SevenNet-l3i5 (machine-learned potential) predicts that AlGeNi6 (space group #123) (+1.2% shear strain between [001] and [110]) has an energy relative to the unstrained cell of 0.516 meV/atom and a shear stress of 1.220 GPa.

SevenNet-l3i5 (machine-learned potential) predicts that an ultrathin sheet of InOCl (indium oxychloride) (-1.2% biaxial strain in its plane) has an energy relative to the unstrained cell of 2.536 meV/atom and a mean in-plane stress, positive in tension of -1.394 N/m.

GFN1-xTB (tight binding) predicts that TiO2 (titanium dioxide) (space group #227) (-2.25% biaxial strain in the (110) plane) has an energy relative to the unstrained cell of 6.024 meV/atom and a mean in-plane stress, positive in tension of -2.003 GPa.

r²SCAN+D3(BJ) predicts that MoNbSe8W2 (space group #25) (-1.5% biaxial strain in the (010) plane) has an energy relative to the unstrained cell of 6.947 meV/atom and a mean in-plane stress, positive in tension of -3.629 GPa.

LDA gives Ge3N8Si3 (space group #5) (+2.4% uniaxial strain along [001], other dimensions held) an energy relative to the unstrained cell of 6.044 meV/atom and a uniaxial stress, positive in tension of 8.013 GPa.

PBE gives NaNbO3 (sodium niobate) (space group #38) (-1% uniaxial strain along [010]) an energy relative to the unstrained cell of 0.789 meV/atom and a uniaxial stress, positive in tension of -1.927 GPa.

PET-OMat-S (machine-learned potential) predicts that Ba2TiSnO6 (space group P4/mmm) (+0.8% biaxial strain in the (100) plane) has an energy relative to the unstrained cell of 1.543 meV/atom and a mean in-plane stress, positive in tension of 2.192 GPa.

PET-OMat-S (machine-learned potential) predicts that CdZn3STe3 (space group Pm) (+1% biaxial strain in the (001) plane) has an energy relative to the unstrained cell of 1.331 meV/atom and a mean in-plane stress, positive in tension of 0.726 GPa.

GFN1-xTB (tight binding) gives CN3Ti8 (space group #21) (+2.4% biaxial strain in the (001) plane) an energy relative to the unstrained cell of 11.88 meV/atom and a mean in-plane stress, positive in tension of 6.103 GPa.

PET-OMat-S (machine-learned potential) predicts that Ni2Si (dinickel silicide) (space group #62) (+3% uniaxial strain along [100], other dimensions held) has an energy relative to the unstrained cell of 5.964 meV/atom and a uniaxial stress, positive in tension of 5.522 GPa.

PET-MAD-S 1.6 (machine-learned potential) predicts that hexagonal chromium disilicide (+2.4% uniaxial strain along [0001], other dimensions held) has an energy relative to the unstrained cell of 7.405 meV/atom and a uniaxial stress, positive in tension of 8.256 GPa.

PBEsol predicts that wurtzite aluminum arsenide (-3.6% uniaxial strain along [11-20]) has an energy relative to the unstrained cell of 10.46 meV/atom and a uniaxial stress, positive in tension of -4.087 GPa.

r2SCAN gives CdHgTe3Zn (space group #44) (+3% biaxial strain in the (001) plane, other dimensions held) (remark: doubtful) an energy relative to the unstrained cell of 15.30 meV/atom.

PBE gives In2GaAlAs4 (space group Cm) (+3% shear strain between [100] and [010]) an energy relative to the unstrained cell of 1.824 meV/atom and a shear stress of 0.734 GPa.

CHGNet 0.3.0 (machine-learned potential) gives As2Ga2InP (space group #156) (-3.6% uniaxial strain along [1-100], other dimensions held) an energy relative to the unstrained cell of 6.683 meV/atom and a uniaxial stress, positive in tension of -2.529 GPa.

PBEsol gives Ca5CdO6 (space group #8) (-1.5% uniaxial strain along [100]) an energy relative to the unstrained cell of 1.294 meV/atom and a uniaxial stress, positive in tension of -1.716 GPa.

PET-MAD-S 1.6 (machine-learned potential) gives Cd2SeTe (space group P3m1) (+3% biaxial strain in the (0001) plane, other dimensions held) an energy relative to the unstrained cell of 15.87 meV/atom and a mean in-plane stress, positive in tension of 2.490 GPa.

MACE-MPA-0+D3(BJ) (machine-learned potential) predicts that AlGaO3 (space group #161) (-0.5% uniaxial strain along [0001]) has an energy relative to the unstrained cell of 0.222 meV/atom and a uniaxial stress, positive in tension of -1.565 GPa.

LAK predicts that GeO7SnY2 (space group #8) (-0.75% biaxial strain in the (010) plane) (remark: doubtful: it includes the strain energy of another functional's geometry) has an energy relative to the unstrained cell of 1.006 meV/atom.

Stillinger-Weber (force field) predicts that Zn7S2Se5 (space group R3m) (+2.25% uniaxial strain along [0001]) has an energy relative to the unstrained cell of 3.110 meV/atom and a uniaxial stress, positive in tension of 2.040 GPa.

GFN1-xTB (tight binding) gives fluorite-type nickel disilicide (-1% biaxial strain in the (001) plane) an energy relative to the unstrained cell of -0.029 meV/atom and a mean in-plane stress, positive in tension of 0.037 GPa.

LDA predicts that Bi2Ni3Sn2 (space group #8) (-3% biaxial strain in the (010) plane, other dimensions held) has an energy relative to the unstrained cell of 26.86 meV/atom and a mean in-plane stress, positive in tension of -8.587 GPa.

GFN1-xTB (tight binding) gives GeSi2 (space group #12) (+3% uniaxial strain along [100], other dimensions held) an energy relative to the unstrained cell of 8.226 meV/atom and a uniaxial stress, positive in tension of 3.704 GPa.

PET-MAD-S 1.6 (machine-learned potential) gives Pt4GeSi3 (space group Pm) (+1% uniaxial strain along [010], other dimensions held) an energy relative to the unstrained cell of 0.981 meV/atom and a uniaxial stress, positive in tension of 1.986 GPa.